crystal  symmetry  system  theory  remark  result
SiO2 on Si3N4  -  Si atom (bonded to 1 H at 1.46 Å, 1 O at 1.63 Å and 2 N at 1.69 to 1.82 Å; 0.7 Å into the amorphous Si3N4 from the interface) in a stack  r²SCAN ΔSCF on HSE06 geometries  atoms' shifts narrowly missed their lab check; one small model of the interface; the frozen core made Si's shifts 12% too large in test molecules  silicon 2p binding energy minus its average over the interior of the amorphous Si3N4 layer 0.04 eV
α-cristobalite SiO2(101) slab with single (Q3) silanols at a coverage of 4.9 nm⁻²  -  reacted atomic O (turned into HO2 (with OH from the slab, on Si)), areal coverage of 0.61 per square nanometer  r²SCAN on r²SCAN+rVV10 geometries  other products may be lower  adsorbate-induced VL shift vs. the surface before adsorption 0.12 eV
clean Mo(110) surface  -  surface Mo atom (bonded to 10 Mo, and to S of the adsorbate; 0.1 Å above the adsorbate-free surface's top heavy atom) beside reacted MeSO3H (split into CH3OS (on Mo), O (on Mo) and OH (on Mo)), areal coverage of 0.89 per square nanometer  RPBE ΔSCF on r²SCAN+rVV10 geometries  its lab check passed, but had no case like this; other products may be lower  Mo 3d5/2 core-level binding energy relative to EF (calibrated against one experimental peak) 227.67 eV; binding energy offset of the molybdenum 3d5/2 photoemission peak from the substrate's own peak -0.23 eV
amorphous oxide with a metal composition of In:Ga:Zn = 2:1:2  -  In atom (bonded to 6 O at 2.05 to 2.63 Å), pristine structure from quench run 3  r²SCAN with semicore states  such values missed their lab check, which had only other elements; a learned potential made the glass  C_Q(¹¹⁵In) -293 MHz
an isolated pair of neutral Rb and Cd atoms  -  lowest electronic state found, relative to the separate atoms  scalar-relativistic CCSD(T)  not checked against measurements  V(r = 0.9 Å) 335.6 eV; V(r = 1 Å) 210.7 eV; V(r = 1.1 Å) 136.7 eV; V(r = 1.2 Å) 91.36 eV; V(r = 1.3 Å) 62.40 eV; V(r = 1.4 Å) 43.32 eV
ordered Ga0.125Al0.875N  Cm  point defect Sb_Ga, ordered alloy, chemical potentials referenced to the elemental phases  rev-vdW-DF2 with HSE06 band edges  an unsure finite-size correction; not checked against measurements  defect formation enthalpy with the Fermi energy at midgap 4.42 eV; q minimizing the formation energy E_f(q) at EF = Eg/2 above the VBM 2 e
elementary step AlH3* + CuI* → AlH3I* + Cu* on Al-terminated θ-CuAl2(001)  -  -  RPBE//rev-vdW-DF2  -  activation barrier with respect to the separately adsorbed reactants 0.58 eV
GaN  P63mc  gallium recoil atom, wurtzite, PKA bonded to 4 N, 192-atom supercell at 0 K, launched away from a bonded neighbor about 3° off that bond axis, 67° from the direction to a bonded neighbor, 72° from the c axis, impact parameter 1.3 Å with the Ga atom 4.3 Å ahead, single trajectory at a PKA energy of 24.8 eV  RPBE on r²SCAN geometries  not checked against measurements  max. PE over trajectory frames (perfect lattice taken as zero) 18.93 eV
InGaZnO4 quenched into the amorphous state at 3 K ps⁻¹  -  O atom (bonded to 2 In, 1 Ga and 1 Zn at 1.85 to 2.26 Å), pristine structure from quench run 1  HSE06 on r²SCAN geometries  such values missed their lab check; a learned potential made the glass  nuclear quadrupole coupling constant C_Q of ¹⁷O -4.01 MHz
Ni  Fm-3m  solute element Ag at the (111)-oriented free surface, Ag adsorbed at a terrace fcc site, one atom every 7.3 Å along the step direction, unreconstructed stepped (332) surface with 11.3 Å wide terraces separated by close-packed, {111}-microfaceted B steps  RPBE on rescaled PBEsol geometries  -  μ(Ag) 0.0 Bohr magnetons
amorphous oxide with a metal composition of In:Ga:Zn = 3:1:2  -  O atom (bonded to 4 In; 3.91 Å from the defect) at interstitial H (charge -1; as a hydroxyl; nearest metals In at 2.3 Å, In at 2.4 Å, In at 2.4 Å, In at 2.8 Å and In at 2.9 Å)  LAK on r²SCAN geometries  such values missed their lab check; a learned potential made the glass; it may ionize in a larger cell; metals trap two of the electrons, and in HSE06 such forms are almost never as stable as charge +1  nuclear quadrupole coupling constant C_Q of ¹⁷O 2.16 MHz
ordered Hf0.5Zr0.5O2  Cmmm  point defect B_O, at the 4j Wyckoff position with 2 Hf and 1 Zr nearest neighbors at an average distance of 2.10 Å  DD-RSH-CAM  an unsure finite-size correction; a charge may not be stable  emission bandwidth at 300 K for hole capture by a center of charge +4 0.71 eV
interstitial hydrogen in amorphous indium gallium zinc oxide (In:Ga:Zn = 1:3:2)  -  mean over sites, Fermi level at the conduction band minimum, against ½H2  HSE06  a learned potential made the glass; not checked against measurements  E_form, charge state +1 -0.32 eV; formation energy E_form at net charge -1, using only hydride-type structures at net charge -1 0.88 eV
H-passivated Si(001)-2×1, except at the reaction site, with a single subsurface Ge atom just below that site  -  reaction Cl* + H* → HCl(g) (recombinative desorption) at the two atoms of one dimer (Si-Cl and Si-H), A = 2.36 nm² per surface cell  RPBE//r²SCAN+rVV10  not checked against measurements  E_rxn to fully separated products 2.49 eV
α-Al2O3  -  point defect Mg_Al, charge +1, spin 1, about C1 symmetry, nucleus: Al with 6 O at 1.82 to 1.98 Å, 1.87 Å from the atom with the most spin  HSE06  the isotropic part lacks core polarization  smallest-magnitude principal component of A(²⁷Al) -10.6 MHz; ²⁷Al principal hyperfine constant Aii (middle in magnitude) -12.0 MHz; largest-magnitude principal component of A(²⁷Al) -12.2 MHz
fcc Rh Σ5 (210)[001] symmetric tilt grain boundary with Ru segregant  -  solute concentration per unit boundary area: 1.24 nm⁻²  PBEsol  the same calculation in r2SCAN missed its lab check  segregation energy at the most stable site, relative to the most stable site in bulk Rh (negative = bound) -0.05 eV